crystal	space group	system	functional	remark	result	expt.
Co$_{3}$Ga$_{2}$Sr	P6/mmm	-	PET-OMat-S (machine-learned potential)	-	shear modulus (Hill average) 50.37 GPa; Young's modulus (Hill average) 130.4 GPa; elastic constant C11 153.6 GPa; elastic constant C12 75.29 GPa; elastic constant C13 77.45 GPa; elastic constant C33 189.4 GPa	-
Co$_{3}$NPt	Pm$\bar{3}$m	ε$_{biax}$ = +2% in the (001) plane	PBEsol	-	lowest optical phonon at the zone centre (negative if imaginary) 99.75 cm⁻¹	-
Pd$_{2}$PtSn	P4/mmm	-	PBEsol	-	bulk modulus 196 GPa	-
GaRbTe$_{2}$	I4/mcm	-	SCAN+rVV10	-	volume 33.7 Å³/atom	-
AsIrSr	P6$_{3}$/mmc	-	HSE06	without LO-TO splitting	highest zone-center phonon 244 cm-1	-
AlWN3	Ama2	-	PBEsol	-	formation energy -0.53 eV/atom	-
LaMn2Si2	I4/mmm	-	PBEsol	without LO-TO splitting	highest zone-center phonon 386 cm-1	-
NiSe$_{4}$W	P2/c	-	TPSS	-	density of states within about 0.4 eV of the Fermi level 0.654 states/eV per atom	-
ordered GeSe$_{0.75}$Te$_{0.25}$	Cmmm	-	SevenNet-l3i5 (machine-learned potential)	-	shear modulus (Hill average) 33.25 GPa; Young's modulus (Hill average) 82.55 GPa; Poisson's ratio (Hill average) 0.241; longitudinal speed of sound in a polycrystal 4.143 km/s; transverse speed of sound in a polycrystal 2.419 km/s; elastic Debye temperature 277.2 K	-
dehydroxylated pyrophyllite (Al$_{2}$O$_{11}$Si$_{4}$)	P$\bar{1}$	ε$_{biax}$ = +1.5% in the (001) plane	SevenNet-0+D3(BJ) (machine-learned potential)	without LO-TO splitting	highest zone-center phonon 1070 cm-1	-
B19 AuTi	-	ε$_{biax}$ = +1% in the (001) plane	r2SCAN	doubtful: the average over energy may be far from the value at the Fermi level itself, and can even change the other way	density of states within about 0.2 eV of the Fermi level 0.749 states/eV per atom	-
CoCu$_{8}$IrNi$_{2}$	I4/mmm	-	PBEsol	-	magnetic moment 0.19 μB/atom	-
A-type yttrium oxide	-	ε$_{biax}$ = +1.6% in the (0001) plane	GLLB-SC	-	calculated band gap 7.43 eV	unstrained Y2O3 (cubic, Ia-3): band gap = 5.6 eV
Ge$_{13}$Sn	I$\bar{4}$m2	-	LDA	doubtful: it includes the strain energy of another functional's geometry	formation energy 0.03 eV/atom	-
Cd$_{2}$MgTe$_{4}$Zn	Pm	-	PBEsol	-	formation energy -0.48 eV/atom	-
As$_{2}$Sr	P2$_{1}$/m	-	r2SCAN	-	bulk modulus 46 GPa	-